Formula & Space group & Case & Method & Remark & Result \\
\hline
WTiSi$_{3}$C$_{5}$ & P3m1 & B$_{\mathrm{C}}$ defect (next to 1 Si and 3 Ti), sublattice concentration 1/20 & r²SCAN & doubtful: the cells may differ in a second way, such as a distortion that only some of them made, so their differences needn't come from the stated change & DOS within ~0.4 eV of E$_{F}$ 0.204 states/eV per atom \\
TaIrAl intermetallic & P$\bar{6}$2m & (10$\bar{1}$0) slab, 6.4 Å slab & r²SCAN & - & DOS within ~0.2 eV of E$_{F}$ 0.762 states/eV per atom \\
lanthanum yttrium indium telluride (La$_{2}$YIn$_{3}$Te$_{6}$) & C2/m & (010) slab, 20.0 Å slab & PBEsol & - & IP 3.38 eV \\
NbWMo$_{2}$ intermetallic & P4/mmm & neutral V$_{\mathrm{W}}$ defect, 32-site supercell & HISS & - & DOS within ~0.4 eV of E$_{F}$ 0.497 states/eV per atom \\
rubidium magnesium tin telluride (Rb$_{2}$MgSnTe$_{4}$) & I$\bar{4}$2m & - & HSE06 & - & V/N 37.3 Å³/atom \\
scandium bismuth antimonide (Sc$_{4}$BiSb$_{2}$) & I$\bar{4}$2d & Ge$_{\mathrm{Sb}}$ defect, sublattice concentration 1/8 & r²SCAN+SOC & - & DOS within ~0.4 eV of E$_{F}$ 0.935 states/eV per atom \\
aluminum germanide (Al$_{6}$Ge$_{5}$) & R$\bar{3}$c & Zn$_{\mathrm{Al}}$ defect, sublattice concentration 1/24 & r²SCAN & - & length of lattice vector a 11.45 Å; c-axis lattice parameter 11.69 Å; mean dopant–neighbour distance over the 5 closest atoms 2.599 Å; relative variation of the volume per atom -0.208 % \\
Pt2CuAl3 & P-4m2 & neutral Al vacancy (next to 5 Al, 1 Cu and 4 Pt), 24-atom cell & r²SCAN+SOC & - & DOS within ~0.4 eV of E$_{F}$ 0.371 states/eV per atom \\
Pd4SeS7 & P3m1 & - & r²SCAN+D3(BJ) & - & V/N 17.7 Å³/atom \\
dithallium tritelluride (Tl$_{2}$Te$_{3}$) & C2/c & (010) slab, 6.5 Å slab & SG4 & doubtful: it includes the strain energy of another functional's geometry & specific surface energy 0.19 J/m2 \\
Rb$_{2}$LiAsO$_{4}$ & P2$_{1}$ & Ba$_{\mathrm{Rb}}$ defect (7-fold site), sublattice concentration 1/8 & HLE16 & - & total spin moment per cell 0.999 Bohr magnetons; largest local magnetic moment (spin contribution) 0.256 Bohr magnetons \\
zirconium titanium carbide (ZrTi$_{7}$C$_{4}$) & Pm & - & HSE06 & - & DOS within ~0.4 eV of E$_{F}$ 0.477 states/eV per atom \\
Hf$_{6}$Ir$_{5}$Rh intermetallic & P$\bar{1}$ & neutral V$_{\mathrm{Ir}}$ defect (next to 8 Hf, 4 Ir and 2 Rh), 24-atom cell, μ$_{i}$ = μ$_{i}$(pure element) & r²SCAN & - & formation energy 2.51 eV \\
Co$_{2}$Ni$_{2}$IrAl$_{5}$ intermetallic & C2/m & - & HSE06 & - & calculated band gap 0.00 eV \\
magnesium nickel arsenide (MgNi$_{4}$As$_{2}$) & P4$_{2}$/mnm & - & SevenNet-l3i5 (machine-learned potential) & - & Hill shear modulus 28.77 GPa; aggregate Young's modulus Y (VRH) 80.38 GPa; C$_{11}$ 139.8 GPa; C$_{12}$ 114.8 GPa; C$_{13}$ 121.0 GPa; C$_{33}$ 205.6 GPa \\
Co$_{6}$NiCu$_{3}$ intermetallic & P3m1 & Pd$_{\mathrm{Cu}}$ defect (site 1 of 3), 16.7% Pd doping & PBEsol & - & DOS within ~0.4 eV of E$_{F}$ 0.962 states/eV per atom; spin polarization around the Fermi energy -56.29 %; total spin moment per cell 20.59 Bohr magnetons; largest local magnetic moment (spin contribution) 1.732 Bohr magnetons \\
Nb$_{4}$SiC$_{2}$ & Cmcm & neutral V$_{\mathrm{Nb}}$ defect (4-fold site), 42-atom cell, μ$_{i}$ = μ$_{i}$(pure element) & HSE06 & doubtful: it includes the strain energy of another functional's geometry & formation energy 4.69 eV \\
manganese germanide (Mn$_{2}$Ge) & I4/mmm & - & PBEsol+DMFT & - & long-time d-shell moment in the paramagnet (maximum over sites) 2.035 Bohr magnetons; max. d-shell μ$_{inst}$ 2.712 Bohr magnetons \\
Ti$_{3}$Mn$_{8}$Al intermetallic & P3m1 & neutral V$_{\mathrm{Ti}}$ defect (next to 1 Al, 12 Mn and 3 Ti), 36-site supercell & PBEsol & - & DOS within ~0.4 eV of E$_{F}$ 1.137 states/eV per atom \\
tantalum tungsten carbide (TaWC$_{2}$) & - & film with its surfaces parallel to the (11$\bar{2}$0) planes, thickness of about 7 Å, with substitution of the outermost Ta by Mo & optB88-vdW & - & WF 4.65 eV \\
Ca$_{3}$Mg$_{8}$La intermetallic & R3m & neutral Ca$_{\mathrm{i}}$ defect, 48-atom cell, μ$_{i}$ = μ$_{i}$(pure element) & optB88-vdW & doubtful: it includes the strain energy of another functional's geometry & formation energy 2.41 eV \\
Pd$_{5}$NiGeSi$_{2}$ (010) surface & Amm2 & 16.9 Å slab & HSE03 & - & WF 4.63 eV \\
Ga$_{4}$NAs$_{2}$Sb & I$\bar{4}$2m & C$_{\mathrm{N}}$ defect, sublattice concentration 1/4 & LDA & doubtful: it includes the strain energy of another functional's geometry & substitution energy 2.43 eV \\
MgY$_{2}$Ga$_{2}$ intermetallic & P4/mbm & (100) slab, 3.7 Å slab & HISS+SOC & - & DOS within ~0.2 eV of E$_{F}$ 0.894 states/eV per atom \\
Sn$_{4}$SbP$_{2}$ & R$\bar{3}$m & - & HSE06 & doubtful & DOS within ~0.2 eV of E$_{F}$ 0.293 states/eV per atom \\
Ta7NbC8 & P2/m & neutral Ta vacancy (site 3 of 5), 32-atom cell & HSE06 & - & DOS within ~0.4 eV of E$_{F}$ 0.238 states/eV per atom \\
HfIrCu$_{4}$ intermetallic & F$\bar{4}$3m & Pd$_{\mathrm{Ir}}$ defect, sublattice concentration 1/4 & LDA & - & substitution energy -0.42 eV \\
Sr$_{2}$Sn$_{2}$Se$_{3}$S & Cm & - & PET-OMAD-S (machine-learned potential) & - & formation energy -1.29 eV/atom \\
AgZnGaTe3 & Cm & (010) surface, 8.7 Å film & PBEsol & - & CBM depth below vacuum 3.82 eV \\
Ba$_{4}$PdRh$_{7}$Cd$_{4}$ intermetallic & Cm & - & r²SCAN & - & formation energy -0.22 eV/atom \\
strontium magnesium palladium silicide (SrMgPdSi$_{2}$) & I$\bar{4}$m2 & (100) slab, 8.5 Å slab & mBEEF & doubtful & DOS within ~0.2 eV of E$_{F}$ 0.418 states/eV per atom \\
Ruddlesden-Popper strontium orthotitanate & - & Lu$_{\mathrm{Sr}}$ defect, sublattice concentration 1/10 & AM05 & doubtful & total spin moment per cell 0.095 Bohr magnetons; largest local magnetic moment (spin contribution) 0.018 Bohr magnetons \\